Computed values

[r2SCAN+rVV10] a-Si3N4 with 4.3 NH2/nm² and 4.3 NH/nm², reaction N-H* + Hf(OtBu)4 → N-Hf(OtBu)3* + tBuOH (Hf(OtBu)4 = tetrakis(tert-butoxo)hafnium) at a full inhibitor layer of acetic acid (bound by AcOH + NH2* → C2H3O2* + NH3; 4.3 per nm²), less one molecule per cell,, lateral cell area: 1.16 nm² (remark: one patch of a glass that a learned potential made; the slab has a lower form): Bader charge of the reacting N atom at the transition state = -2.24 e, Bader charge of the reacting H atom at the transition state = 0.63 e, Bader charge of the reacting Hf atom at the transition state = 2.64 e, Bader charge of the reacting O atom at the transition state = -1.24 e